With r2SCAN+rVV10, we obtain for the band of the scissor of NH2 bonded to Si (one mode per cell) at the reacting site after the step N-H* + SiH3(NiPr2) → N-SiH3* + HNiPr2 on NH2/NH-terminated β-Si3N4(0001) (6.0 NH2 nm⁻², 6.0 NH nm⁻²) (lateral cell size 1.5 nm²) (remark: such values missed their lab check in r2SCAN+rVV10; the product may have lower forms) a harmonic frequency of 1529 cm⁻¹ and a harmonic vibrational frequency upon H-to-D isotopic substitution of 1140 cm⁻¹.
With GGA-PBEsol, we obtain for the band of the Ge-H stretch of GeH2 bonded to two Si (the higher in wavenumber of 2 such; one mode per cell) at the reacting site before the step H* + H* → H2(g) (with both atoms from the first of two neighbouring top atoms that aren't dimerised (SiH-H and GeH-H); each site atom also has an outer H) on hydrogen-covered 2×1 silicon (001) surface (lateral cell size 2.4 nm²) a harmonic frequency of 2051 cm⁻¹.
Calculations on gaseous SiFI⁺ (doublet, cation of: fluoroiodosilylene) with ωB97X-D3(BJ) yield a harmonic frequency 1 of 3 (lowest to highest) of 184 cm⁻¹, a harmonic frequency 2 of 3 (lowest to highest) of 395 cm⁻¹ and a harmonic frequency 3 of 3 (lowest to highest) of 1003 cm⁻¹.
With PBEsol at r2SCAN's lattice, we obtain for the Y_Al–H_i complex in alpha-Al2O3 (charge -1, C3 symmetry, local vibrational mode: the 2nd highest of 2, a bend or wag of H across its bonds to Al and Y, 2-fold degenerate) a harmonic vibrational frequency of 1134 cm⁻¹.
With r²SCAN, we obtain for the V_Hf–H_i complex in ferroelectric orthorhombic HfO2 (charge -3, C1 symmetry, local vibrational mode: the highest of 2, mainly a stretch of O-H) a harmonic vibrational frequency of 3704 cm⁻¹, a harmonic vibrational frequency of the deuterated defect (H → D) of 2697 cm⁻¹ and an ω_harm (¹⁶O→¹⁸O, one O at 0.97 Å from defect H) of 3692 cm⁻¹.
With rev-vdW-DF2, we obtain for the band of the O-H stretch of OH bonded to Si (3 modes per cell) at the reacting site before the step O-H* + HfBr4 → O-HfBr3* + HBr on OH-terminated α-cristobalite SiO2(101) with 4.9 single Si-OH groups per nm² (lateral cell size 1.6 nm²) (remark: such values missed their lab check in r2SCAN+rVV10) an intensity-weighted mean harmonic frequency of 3622 cm⁻¹.
With ωB97X-D3(BJ), we obtain for gaseous ZnBrI⁺ (doublet, cation of: bromoiodozinc) a harmonic frequency 1 of 4 (lowest to highest) of 50 cm⁻¹, a harmonic frequency 2 of 4 (lowest to highest) of 56 cm⁻¹, a harmonic frequency 3 of 4 (lowest to highest) of 156 cm⁻¹ and a harmonic frequency 4 of 4 (lowest to highest) of 390 cm⁻¹.
With HSE06 at r2SCAN's lattice, we obtain for Be on Ga's site next to C on O's site in beta-Ga2O3 (C2/m) (charge +3, at a 6-fold site of Ga and a 4-fold site of O, C1 but nearly Cs symmetry, local vibrational mode: the highest of 3, an asymmetric O-C-O stretch) (remark: its lab check passed, but had no case like this) a harmonic vibrational frequency of 1418 cm⁻¹.
With RPBE, we obtain for the O_S–V_S complex in molybdenite (MoS2) (P6_3/mmc) (2H polytype, at the measured lattice, charge 0, C3v symmetry, local vibrational mode: the highest of 2) a harmonic vibrational frequency of 561 cm⁻¹.
Calculations on a gain peak (mostly the wag of CH2 bonded to C and N) in the infrared difference spectrum (after less before, reacting groups only, field normal to the surface, 20 cm-1 line width) of the step Ge-H* + Hf(NEtMe)4 → Ge-Hf(NEtMe)3* + HNEtMe on H-terminated Ge(100)-(2×1) (one H per dimer atom) (lateral cell size 1.3 nm²) with r2SCAN+rVV10 (remark: the product may have lower forms) yield a harmonic frequency of 1376 cm⁻¹.
Calculations on Ta on Hf's site next to interstitial H in HfZrO4 (Pc) (polar orthorhombic phase, Hf and Zr in alternate (001) planes, charge -2, C1 symmetry, local vibrational mode: the 3rd highest of 3) with PBEsol at r2SCAN's lattice yield a harmonic vibrational frequency of 806 cm⁻¹.
Calculations on the Si_C–O_i complex in 4H-SiC (4H polytype, charge 0, C1 symmetry, local vibrational mode: the highest of 3 found about its light atoms, an asymmetric Si-O-Si stretch) with r²SCAN (remark: the structure changed as it relaxed) yield a harmonic vibrational frequency of 1213 cm⁻¹, a harmonic frequency ω with the defect oxygen atom labeled as ¹⁸O instead of ¹⁶O of 1162 cm⁻¹, a harmonic vibrational frequency with silicon-30 substituted for the defect's silicon-28 atom of 1210 cm⁻¹ and a wavenumber ν̃ in the harmonic approximation (Si-30 replacing one Si-28 atom 1.58 Å away from the defect's O) of 1209 cm⁻¹.